GeTi4S7Se3 [P3m1] was studied in SOGGA, where its density of states within about 0.4 eV of the Fermi level equals 0.277 states/eV per atom.
the Cu-Cd-Sn compound Cu4CdSn [C2/m] was studied in r2SCAN, where its volume equals 14.8 Å³/atom.
Within HSE06, K4AuCuAsP [Cm] (1 GPa) is found to have a longest distance from K to its first shell of neighbours of 4.080 Å and a change in volume of -3.933 %.
Within DD-RSH-CAM, low cristobalite (silicon dioxide) is found to have a computed band gap of 10.84 eV. As measured, SiO2 (α-quartz, P3121) has a band gap of 8.9 eV.
Within r2SCAN, CoRhCl6 [R-3] (at 3 GPa) is found to have a lattice constant a of 5.811 Å, a lattice constant c of 15.69 Å, a density of 4.066 g/cm³, a mean distance to the nearest neighbour of 2.327 Å, a shortest distance from Co to its first shell of neighbours of 2.360 Å and a longest distance from Co to its first shell of neighbours of 2.360 Å.
Within PET-OMAD-S (machine-learned potential), the titanium molybdenum silicide Ti4MoSi3 [Cmmm] is found to have a volume of 14.5 Å³/atom.
MgCd3Se2Te2 [P3m1] was studied in PBEsol, where its hole mass (harmonic mean over directions) equals 0.236 m_e.
Within rMS-RPBEl, TiVS2Se2 [P-3m1] is found to have a magnetic moment of 0.17 μB/atom.
Within HSE06, SnZn5S3TeSe2 [Cm] is found to have a computed band gap of 1.80 eV.
CrNb3C2N2 [P3m1] was studied in MACE-MPA-0 (machine-learned potential), where its volume equals 10.6 Å³/atom.
the Ti-Pt-Sn compound TiPtSn [P63/mmc] was studied in r2SCAN, where its formation energy equals -0.66 eV/atom.
Within M06-SX, the barium tin fluoride Ba4SnF10 [I4/m] is found to have a computed band gap of 6.23 eV.
RuSbP [Pmn21] was studied in PBEsol0, where its computed smallest direct gap equals 2.029 eV.
Within r2SCAN, the indium gallium arsenide In2GaAs3 [I4/mmm] is found to have a lattice constant a of 3.951 Å, a lattice constant c of 16.70 Å, a density of 6.678 g/cm³ and a mean distance to the nearest neighbour of 2.743 Å.
the tin platinum sulfide SnPt3S8 [C2/m] was studied in rev-vdW-DF2, where its hole mass (harmonic mean over directions) equals 0.747 m_e.
the Ni-Cu-Sn compound Ni3CuSn3 [Cm] was studied in TM (remark: doubtful: it includes the strain energy of another functional's geometry), where its formation energy equals -0.18 eV/atom.